{"formula": "SrCaRuCuZn6", "sg": "Cm", "xc": "PET-OMat-S (machine-learned potential)", "remark": "doubtful: the cell and its end members may not have kept one structure", "mixing energy relative to Sr2RuCuZn6 and Ca2RuCuZn6 in the C2/m structure [meV atom⁻¹]": 2.067}